Simulation summary

## B0.5Sc0.5O0.91N0.39 on a gallium nitride substrate
r²SCAN with hybrid band edges results
remark: a learned potential made the glass
barrier height for holes going from GaN to B0.5Sc0.5O0.91N0.39: -0.019 eV

## crystalline Cr3Au/zirconia gate stack
r²SCAN with HSE06 band edges results
remark: a learned potential made the glass; doubtful
hole injection barrier: 3.763 eV

## crystalline TaWN2 on amorphous Al2O3
r²SCAN with HSE06 band edges results
remark: a learned potential made the glass; doubtful
hole injection barrier: 3.171 eV

## Mg0.8Si0.2O1.2 on a 4H-SiC substrate
r²SCAN with hybrid band edges results
remark: a learned potential made the glass
barrier height for holes going from 4H-SiC to Mg0.8Si0.2O1.2: 3.097 eV

## monolayer PbI2 on Hf(0001)
r²SCAN+rVV10 with HSE06 band edges results
remark: the sheet didn't stay whole; this method failed a lab check: a barrier's change between two contacts, against spectra
hole injection barrier: 1.231 eV

## largely disordered CaMo/hafnium silicate gate stack, with 7 O/nm² at the interface
r²SCAN with HSE06 band edges results
remark: a learned potential made the glass; doubtful
hole injection barrier: 5.014 eV

## BaCo/zirconia gate stack
r²SCAN with HSE06 band edges results
remark: a learned potential made the glass; doubtful
hole injection barrier: 4.363 eV

## Hf3Y on amorphous ZrO2
r²SCAN with HSE06 band edges results
remark: a learned potential made the glass; doubtful
hole injection barrier: 4.299 eV